Calculated properties

IrNiAg5 [Cm]; MACE-MPA-0 (machine-learned potential); G_VRH 37.66 GPa; Young's modulus (Voigt–Reuss–Hill average) 101.9 GPa; max. Γ phonon freq. (computed cell) 171.3 cm⁻¹; νH 0.353; longitudinal sound speed in the polycrystalline material 3.799 km/s; transverse elastic wave velocity in the polycrystal 1.810 km/s
Mg5AgZn2 [No. 140]; PET-OMat-S (machine-learned potential); G_VRH 20.71 GPa; Young's modulus (Voigt–Reuss–Hill average) 53.84 GPa; second-order elastic constant C11 75.41 GPa; second-order elastic constant C12 30.94 GPa; second-order elastic constant C13 35.64 GPa; second-order elastic constant C33 52.50 GPa
Mg2SeTe [No. 166]; MACE-MPA-0 (machine-learned potential); G_VRH 30.92 GPa; Young's modulus (Voigt–Reuss–Hill average) 77.52 GPa; second-order elastic constant C11 91.92 GPa; second-order elastic constant C12 31.44 GPa; second-order elastic constant C13 31.56 GPa; second-order elastic constant C33 99.15 GPa
Au3Ag3Al2 [No. 189]; EAM (force field); G_VRH 13.98 GPa; Young's modulus (Voigt–Reuss–Hill average) 40.04 GPa; second-order elastic constant C11 104.4 GPa; second-order elastic constant C12 96.27 GPa; second-order elastic constant C13 78.91 GPa; second-order elastic constant C33 178.1 GPa
WZ aluminum arsenide; PET-OMat-S (machine-learned potential); G_VRH 40.38 GPa; Young's modulus (Voigt–Reuss–Hill average) 100.9 GPa; second-order elastic constant C11 126.2 GPa; second-order elastic constant C12 45.26 GPa; second-order elastic constant C13 30.14 GPa; second-order elastic constant C33 139.3 GPa [experiment: AlAs (F-43m): shear modulus = 42.4 GPa, Young's modulus = 116 GPa]
Ta2Ru5Rh [Amm2]; MACE-MPA-0 (machine-learned potential); G_VRH 112.1 GPa; Young's modulus (Voigt–Reuss–Hill average) 298.9 GPa; max. Γ phonon freq. (computed cell) 214.4 cm⁻¹; enthalpy of mixing ΔH_mix from the P63/mmc end members TaRh3 and TaRu3 -5.221 meV per atom; νH 0.334; longitudinal sound speed in the polycrystalline material 5.758 km/s
Mg2Y3In [No. 123]; PET-OMAD-S (machine-learned potential); G_VRH 20.50 GPa; Young's modulus (Voigt–Reuss–Hill average) 53.58 GPa; second-order elastic constant C11 54.66 GPa; second-order elastic constant C12 43.17 GPa; second-order elastic constant C13 41.27 GPa; second-order elastic constant C33 54.91 GPa
InGa2As2Sb [No. 1]; r²SCAN; G_VRH 35.92 GPa; Young's modulus (Voigt–Reuss–Hill average) 89.88 GPa; νH 0.251; longitudinal sound speed in the polycrystalline material 4.439 km/s; transverse elastic wave velocity in the polycrystal 2.559 km/s; Debye temperature (elastic) 283.6 K